Calculated properties

* Ti₄Zn₃ (space group P6/mmm, #191): DFT-r2SCAN color coordinate L* 80, a* value -2, color parameter b* 7, chroma in the CIE L*a*b* colour space 7
* CaRuZn₃ (space group Cmcm, #63): DFT-r2SCAN imaginary part of the interband dielectric function at 0.5 eV 71, imaginary part of the interband dielectric function at 0.75 eV 44, imaginary part of the interband dielectric function at 1 eV 40, imaginary part of the interband dielectric function at 1.25 eV 30, imaginary part of the interband dielectric function at 1.5 eV 24, imaginary part of the interband dielectric function at 2 eV 20
* BNH₃F₃ (space group Pbca, #61): r2SCAN+rVV10 occupation n_2p per F atom 5.6, VBM-referenced center of mass of the occupied F 2p partial DOS -1.79 eV
* TlHgCoCl5 (space group C2/c): r2SCAN+U+rVV10 hole effective mass along c 1.9 m0, m_h* normal to the bc plane 13 m0, hole effective mass along b 17 m0
* La₂NiAs₂ (space group P6₃/mmc, #194): DFT-r2SCAN solar absorptance of an opaque sample 59 %, T_vis of a 10 nm film 34 %, spectral width of the hyperbolic regime 0.00 eV, avg. Im ε_inter for λ from 800 to 2500 nm 11
* Y₂Ni₄Ge₃Si (space group P4̄m2, #115): DFT-r2SCAN ε′(633 nm) -3.8, optical dielectric constant (imaginary part, 633 nm) 13
* Rb₂USb₃O₁₂ (space group R3̄m, #166), recoil-free γ-ray resonance absorption by antimony-121: DFT-r2SCAN Sb isomer shift δ (vs. InSb) 8.74 mm/s, Mössbauer quadrupole coupling of antimony -1.92 mm/s, antimony electric field gradient (V_zz) 4.37 ×10²¹ V/m², asymmetry parameter of the electric field gradient at Sb 0.41
* SrS₃O₉ (space group P2₁, #4): DFT-r2SCAN density ρ 2.85 g/cm3